First-principles data

Calculations on Os on Ga's site in InGaZnO4 in P2/m (Ga and Zn ordered in rows, charge +2, spin 1/2, about Cs symmetry, nucleus: In with 6 O at 2.13 to 2.26 Å, 3.68 Å from the atom with the most spin, mean of 2 alike) with DD-PBE0 on HSE06 geometries (remark: the isotropic part lacks core polarization) yield an isotropic hyperfine coupling constant a_iso for ¹¹⁵In of 17.0 MHz and a ¹¹⁵In anisotropic HF coupling A_aniso (A∥ = A_iso + 2A_aniso) of 2.79 MHz.
Calculations on Na on In's site in bixbyite In2O3 in Ia-3 (charge -1, spin 1/2, on the In site with 6 O at a mean 2.18 Å, about C1 symmetry, nucleus: In with 6 O at 2.13 to 2.25 Å, 2.22 Å from the atom with the most spin) with r2SCAN on HSE06 geometries (remark: this charge is never the stable one; the isotropic part lacks core polarization) yield an isotropic hyperfine coupling constant a_iso for ¹¹⁵In of -77.2 MHz and a ¹¹⁵In anisotropic HF coupling A_aniso (A∥ = A_iso + 2A_aniso) of -2.59 MHz.